Mn substituting for Al at the coincidence interface of NiAl(110) with Si-terminated 3C-SiC(111), one solute atom per 1.16 nm², matched at 10:14 surface cells, rotated by 10.9°, SiC strained by 1.4% and -0.6% by r2SCAN (remark: not checked against measurements; an idealized interface, with no sites tried inside the SiC; may not be fully relaxed) -> free-surface segregation energy from a substitutional site in bulk NiAl (negative if bound) (solute on the NiAl fracture surface) 0.00 eV
Mn substituting for Ni at the coincidence interface of NiAl(110) with N-terminated wurtzite AlN(000-1), one solute atom per 0.93 nm², matched at 8:11 surface cells, rotated by 12.4°, AlN strained by 3.7% and -2.7% by r2SCAN (remark: not checked against measurements; an idealized interface, with no sites tried inside the AlN; the conductor would break within itself first) -> free-surface segregation energy from a substitutional site in bulk NiAl (negative if bound) (solute on the NiAl fracture surface) -1.57 eV